Simulation summary

Task: estimate the HSE06 hybrid DFT result for a neutral Ga-on-P antisite in rhombohedral Ga<sub>4</sub>Al<sub>2</sub>PAs<sub>5</sub> (R3, #146) (48 atoms/cell) (remark: doubtful).
Answer: net spin moment of the cell 2 μB